the reaction Rh(cod)(Cp)* + H* → Rh(cod)* + CpH* on Rh(111) precovered with 10.2 H per nm², 1.57 nm² cell, cod: 1,5-cyclooctadiene by harmonic transition-state theory on r2SCAN+rVV10//rev-vdW-DF2 (remark: the same calculation in rev-vdW-DF2 missed its lab check on clean surfaces' barriers; a lower path may have been missed; only an estimate, as no saddle converged; the slab's lower magnetic state isn't used; may be too fast, as any rise to the separated fragments isn't counted) → log10 k_fwd (s⁻¹ per site, unit coverages) at 200 °C 2.2, log10 k_fwd (s⁻¹ per site, unit coverages) at 300 °C 4.0, log10 k_fwd (s⁻¹ per site, unit coverages) at 400 °C 5.3
cyclo[CH2CH2CH2CHCH]* + * → cyclo[CH2CH2CHCHCH]* + H* over Ir(100) by harmonic transition-state theory on optB88-vdW//rev-vdW-DF2 (remark: the same calculation in rev-vdW-DF2 missed its lab check on barriers) → log₁₀ of the forward rate constant kf (s⁻¹) at 200 °C 8.9, log₁₀ of the forward rate constant kf (s⁻¹) at 300 °C 9.6, log₁₀ of the forward rate constant kf (s⁻¹) at 400 °C 10.1, log10 of the reverse rate constant in s⁻¹ at 300 °C, per site at unit coverages 5.7, log10 of the reaction probability per gas-surface collision at 300 °C 0.0
surface reaction Ru(CO)4(ads) → Ru(CO)3(ads) + CO(ads) on NH-covered Ru(0001) (7.9 NH per nm²), 1.02 nm² cell by harmonic transition-state theory on rev-vdW-DF2 (remark: this method missed its lab check on clean surfaces' barriers; a ligand is bound by another atom than usual; the layer rearranges into a higher form than its reference, and a lower one may exist; may be too fast, as any rise to the separated fragments isn't counted) → log₁₀ of the forward rate constant kf (s⁻¹) at 200 °C 13.0, log₁₀ of the forward rate constant kf (s⁻¹) at 300 °C 13.1, log₁₀ of the forward rate constant kf (s⁻¹) at 400 °C 13.1